With HSE06, we obtain for interstitial fluorine at the C54 TiSi2(311)/Si(111) interface (1.3×10¹⁴ per cm²) (remark: another sort of site lies lower; an idealized interface; the same calculation in r2SCAN failed its lab check) an electron barrier of 0.43 eV and a hole barrier of 0.72 eV.

Calculations on a Ge(111)/MgGeAs2(110) heterostructure with r2SCAN+rVV10 with HSE06 band edges yield a valence offset (film less substrate) of 0.77 eV and a conduction offset (film less substrate) of -0.07 eV.

Calculations on P63/mmc Ti3AlC2(0001) on Pnma LaYO3(110) with r2SCAN+rVV10 (remark: this method failed a lab check: work of separation) yield a work of separation of 2.26 J/m².

Calculations on the AlGaAs2(110)/YSb interface with r2SCAN with HSE06 band edges (remark: this method failed a lab check: a barrier's change between two contacts on one III–V crystal; this method failed a lab check: a barrier's change between two nitrides or other such compounds on Si or Ge) yield an electron barrier of 1.04 eV and a hole barrier of 0.70 eV.

Calculations on a ZrPtGe(100)/cubic PbTiO3(100) junction with r2SCAN+rVV10 (remark: this method failed a lab check: work of separation) yield a work of separation of 3.53 J/m².

With HSE06, we obtain for interstitially incorporated Cl at the SiO2/Si(110) boundary, graded interface structure (1.59×10¹⁴ per cm²) (remark: energies inside the insulator are largely the cost of charging the slab; a lone dopant may differ; an idealized interface; this method failed its lab check) an energy relative to the main interface site (as an interstitial, in the interior of Si) of 2.73 eV and an energy relative to the main interface site (as an interstitial, in the interface) of 0.00 eV.

Calculations on the 2D heterostructure MoxW1−xS2 (x = 0.75)/WTeSe with r2SCAN+rVV10 with HSE06 band edges yield an electron barrier from the lower sheet into the upper of -0.181 eV.

With r2SCAN with HSE06 band edges, we obtain for crystalline NbVN2 on amorphous Al2O3 (remark: a learned potential made the glass; doubtful) a hole barrier of 4.621 eV.

With r2SCAN+rVV10, we obtain for VB(101) with an Au(001) overlayer a work of separation of 2.89 J/m², a work of adhesion (at most twice the metal's surface energy) of 2.79 J/m², a contact angle of 0 degrees and a spacing of 1.76 Å.

Calculations on Er on Ga2AsP(001) with r2SCAN with HSE06 band edges (remark: this method failed a lab check: a barrier's change between two contacts on one III–V crystal; this method failed a lab check: a barrier's change between two nitrides or other such compounds on Si or Ge; 4f levels left out) yield an electron barrier of 0.86 eV and a hole barrier of 0.95 eV.

With r2SCAN+rVV10, we obtain for Mo-terminated SrMoO3(001) with a Re(0001) overlayer a work of separation of 2.97 J/m², a work of adhesion (at most twice the metal's surface energy) of 2.97 J/m², a contact angle of 94 degrees and a spacing of 2.01 Å.

With r2SCAN+rVV10 with HSE06 band edges, we obtain for a cubic SrZrO3(100)/Ag2SiS3(001) heterostructure a valence offset (film less substrate) of -0.72 eV and a conduction offset (film less substrate) of 1.62 eV.

With r2SCAN+rVV10, we obtain for an YB2(11-20)/Sb(0001) junction a work of separation of 1.34 J/m², a shortest distance across of 2.23 Å and a contact potential of -1.15 eV.

With r²SCAN, we obtain for an a-SiO2/largely crystalline HfO2 stack with a dipole layer of 75% Al/25% Ho oxide (remark: a learned potential made the glass) a threshold shift of 0.084 V, an added thickness of 2.097 Å and an energy per cation from its crystalline oxide of 0.302 eV.

Calculations on Fe2B(001)/ZrGeO4(001) with r2SCAN+rVV10 with HSE06 band edges (remark: this method failed a lab check: a barrier's change between two metals on one substrate) yield an electron barrier of 1.94 eV and a hole barrier of 3.88 eV.

With HSE06+SOC, we obtain for the AlxGa1−xP (x = 0.5)–InxGa1−xP (x = 0.1875) heterointerface, pseudomorphic on Al0.375Ga0.625P(001) an electron barrier from the first layer into the second of 0.244 eV, a hole barrier from the first layer into the second of -0.382 eV, a calculated first layer's gap of 2.233 eV and a calculated second layer's gap of 2.095 eV.